{"compound": "tetragonal Ba₃In₂O₄S₂", "space_group": "I4/mmm", "system": "neutral oxygen vacancy (V_O), 33-atom supercell, referenced to the pure elements", "method": "r2SCAN+rVV10", "E_f [eV]": 3.56}
{"compound": "Ta2Nb3C2N3", "space_group": "P3m1", "system": "neutral N vacancy (site 2 of 3), 40-atom cell, from the pure elements", "method": "r2SCAN-L", "remark": "doubtful: it includes the strain energy of another functional's geometry", "E_f [eV]": 3.90}
{"compound": "Ca6HfS8", "space_group": "Fm-3m", "system": "neutral Ca vacancy, 30-atom cell, from the pure elements", "method": "PBEsol", "E_f [eV]": 7.31}
{"compound": "Ca3PdAg2", "space_group": "P4/mmm", "system": "neutral Ca vacancy (14-fold site), 24-atom cell, from the pure elements", "method": "LDA", "remark": "doubtful: it includes the strain energy of another functional's geometry", "E_f [eV]": 1.93}
{"compound": "tetragonal BaPdRhGe₂ (barium palladium rhodium germanide)", "space_group": "I4̄m2", "system": "neutral interstitial hydrogen atom (Hᵢ), 25-atom supercell, referenced to the pure elements", "method": "rev-vdW-DF2", "remark": "doubtful: it includes the strain energy of another functional's geometry", "E_f [eV]": 0.45}
{"compound": "tetragonal HfTa₂Si₂ (hafnium tantalum silicide)", "space_group": "P4/mbm", "system": "neutral silicon vacancy (V_Si), 40-atom supercell, referenced to the pure elements", "method": "r2SCAN+SOC", "E_f [eV]": 2.68}
{"compound": "In7Te", "space_group": "Fm-3m", "system": "neutral In-on-Te antisite, 32-atom cell, Te-rich", "method": "r2SCAN", "E_f [eV]": 0.30}
{"compound": "rock-salt ZrN", "space_group": "Fm-3m", "system": "neutral Zr vacancy, 32-atom cell, N-rich", "method": "LDA", "remark": "doubtful: it includes the strain energy of another functional's geometry", "E_f [eV]": -0.29}
{"compound": "trigonal RuAl₆Si₂ (ruthenium aluminum silicide)", "space_group": "P31m", "system": "neutral aluminum on the silicon site (Al_Si), 27-atom supercell, referenced to the pure elements", "method": "LDA", "remark": "doubtful: it includes the strain energy of another functional's geometry", "E_f [eV]": 0.46}
{"compound": "rhombohedral Hf₆CN₅", "space_group": "R3̄", "system": "neutral carbon vacancy (V_C), 48-atom supercell, referenced to the pure elements", "method": "r2SCAN", "E_f [eV]": 1.98}
{"compound": "Sr2Ag5Ga3", "space_group": "P-4m2", "system": "neutral Sr vacancy, 30-atom cell, from the pure elements", "method": "r2SCAN+D4", "remark": "doubtful: it includes the strain energy of another functional's geometry", "E_f [eV]": 3.31}
{"compound": "tetragonal Ba₂ZnN₂ (barium zinc nitride)", "space_group": "I4/mmm", "system": "neutral interstitial barium (Baᵢ), 25-atom supercell, referenced to the pure elements", "method": "r2SCAN", "E_f [eV]": 2.89}
{"compound": "orthorhombic intermetallic Mg₂Pt₅Au", "space_group": "Pbam", "system": "neutral magnesium on the platinum site (Mg_Pt) (site 2 of 3), 32-atom supercell, referenced to the pure elements", "method": "r2SCAN", "E_f [eV]": -0.90}
{"compound": "Zr₃S₂Se₄", "system": "neutral zirconium vacancy (V_Zr) (next to 4 S and 2 Se) in a sheet, 27-atom supercell, referenced to the pure elements", "method": "HSE06", "remark": "doubtful: it includes the strain energy of another functional's geometry", "E_f [eV]": 7.14}
{"compound": "trigonal SiSn", "space_group": "P3m1", "system": "neutral tin vacancy (V_Sn) (site 4 of 4), in the tin-rich limit, using a cell of 32 atoms", "method": "LDA", "remark": "doubtful", "E_f [eV]": 3.16}
{"compound": "tetragonal intermetallic ScHf₃Ir₁₂", "space_group": "P4/mmm", "system": "neutral iridium vacancy (V_Ir) (site 1 of 5), 32-atom supercell, referenced to the pure elements", "method": "MACE-MPA-0 (machine-learned potential)", "E_f [eV]": 2.49}
{"compound": "trigonal Cs₂NaMnH₆ (cesium sodium manganese hydride)", "space_group": "P3̄m1", "system": "neutral cesium vacancy (V_Cs), 30-atom supercell, referenced to the pure elements", "method": "AM05", "remark": "doubtful: it includes the strain energy of another functional's geometry", "E_f [eV]": 1.26}
{"compound": "orthorhombic SnGe₈Si₃", "space_group": "Pmm2", "system": "neutral silicon vacancy (V_Si) (site 2 of 3), 24-atom supercell, referenced to the pure elements", "method": "SCAN", "E_f [eV]": 2.96}
{"compound": "orthorhombic ZrNiInSe₃ (zirconium nickel indium selenide)", "space_group": "Cmcm", "system": "neutral zirconium vacancy (V_Zr), 36-atom supercell, referenced to the pure elements", "method": "r2SCAN+rVV10", "E_f [eV]": 4.69}
{"compound": "monoclinic Mg₅NiO₆ (magnesium nickel oxide)", "space_group": "C2/m", "system": "neutral interstitial hydrogen atom (Hᵢ), 36-atom supercell, referenced to the pure elements", "method": "HSE06", "remark": "doubtful: it includes the strain energy of another functional's geometry", "E_f [eV]": 2.32}
{"compound": "orthorhombic La₃TiAl₂O₉ (lanthanum titanium aluminum oxide)", "space_group": "Cmmm", "system": "neutral aluminum vacancy (V_Al), 30-atom supercell, referenced to the pure elements", "method": "r2SCAN+D3(BJ)-ATM", "remark": "doubtful: it includes the strain energy of another functional's geometry", "E_f [eV]": 6.32}
{"compound": "hexagonal SrLaPt₂P₂ (strontium lanthanum platinum phosphide)", "space_group": "P6₃/mmc", "system": "neutral lanthanum vacancy (V_La), 36-atom supercell, referenced to the pure elements", "method": "PBEsol", "E_f [eV]": 5.31}
{"compound": "rhombohedral intermetallic Ti₆Ni₇", "space_group": "R3̄m", "system": "neutral titanium vacancy (V_Ti) (15-fold site), in the titanium-rich limit, using a cell of 52 atoms", "method": "GAM", "remark": "doubtful: it includes the strain energy of another functional's geometry", "E_f [eV]": 3.80}
{"compound": "monoclinic CuNi₃Sn₂Sb (copper nickel tin antimonide)", "space_group": "Cm", "system": "neutral copper vacancy (V_Cu), 35-atom supercell, referenced to the pure elements", "method": "r2SCAN", "E_f [eV]": 0.48}
{"compound": "PdAl3", "space_group": "Pnma", "system": "neutral Al vacancy (site 1 of 2), 32-atom cell, Pd-rich", "method": "PBEsol", "remark": "doubtful", "E_f [eV]": 0.67}
{"compound": "Sr2Pd4Ga3Al", "space_group": "P-4m2", "system": "neutral Pd-on-Ga antisite (4-fold site), 40-atom cell, from the pure elements", "method": "PET-MAD-S 1.6 (machine-learned potential)", "E_f [eV]": 0.50}
{"compound": "monoclinic GaAlB₂P₄", "space_group": "Pm", "system": "neutral aluminum on the gallium site (Al_Ga), 64-atom supercell, referenced to the pure elements", "method": "r2SCAN+rVV10", "remark": "doubtful: the cell isn't fully relaxed", "E_f [eV]": -0.25}
{"compound": "orthorhombic intermetallic ScFe₁₂", "space_group": "Immm", "system": "neutral iron vacancy (V_Fe) (site 2 of 3), in the iron-rich limit, using a cell of 26 atoms", "method": "r2SCAN+rVV10", "remark": "doubtful: it includes the strain energy of another functional's geometry", "E_f [eV]": 2.19}
{"compound": "triclinic Ta₅Cu₄Ge₄ (tantalum copper germanide)", "space_group": "P1̄", "system": "neutral interstitial nitrogen atom (Nᵢ), 26-atom supercell, referenced to the pure elements", "method": "SevenNet-l3i5 (machine-learned potential)", "E_f [eV]": -2.07}
{"compound": "hexagonal intermetallic ZrMn₆AlSn₅", "space_group": "P6̄m2", "system": "neutral aluminum on the tin site (Al_Sn) (site 3 of 4), 39-atom supercell, referenced to the pure elements", "method": "WC", "remark": "doubtful: it includes the strain energy of another functional's geometry", "E_f [eV]": -0.33}
{"compound": "orthorhombic FrRbSb₃ (francium rubidium antimonide)", "space_group": "Fmmm", "system": "neutral rubidium on the francium site (Rb_Fr), 30-atom supercell, referenced to the pure elements", "method": "PBEsol", "remark": "doubtful: it relaxed to a cell whose proportions differ from the given one's by over 8%", "E_f [eV]": 0.01}
{"compound": "monoclinic intermetallic Mg₂La₃In₄", "space_group": "C2/m", "system": "neutral magnesium on the indium site (Mg_In) (3-fold site), 36-atom supercell, referenced to the pure elements", "method": "SevenNet-0 (machine-learned potential)", "E_f [eV]": 0.70}